First-principles data

According to rVV10, Cd3Zn3Te5Se [Cm] has a mean atomic volume of 31 Å3/atom. According to MACE-MPA-0 (machine-learned potential), CdScGaSe2Te2 [C2] has a frequency of the lowest Γ-point optical mode (negative values denote imaginary frequencies) of 41.07 cm⁻¹. According to HSE, Ba3RhO6 [C2/m] (remark: not the ground state) has a calculated E_g of 1.0 eV. At the HSE12 level, Nb6IrAl [Pm-3] (at the lattice parameters of W6IrAl) shows a calculated E_g of 0.0 eV.